Computed values

When Si-site vanadium next to C-site Cl in 4H-SiC (4H polytype, charge +3, spin 1/2, on the quasi-cubic site of C and the quasi-cubic site of Si, about Cs symmetry, nucleus: Si with 4 C at 1.87 to 1.90 Å, 3.21 Å from the atom with the most spin, mean of 2 alike) is calculated with r2SCAN on HSE06 geometries (remark: the isotropic part lacks core polarization), the A_iso(²⁹Si) is -9.03 MHz and the ²⁹Si dipolar hyperfine coupling T (A∥ = a_iso + 2T) is -0.58 MHz.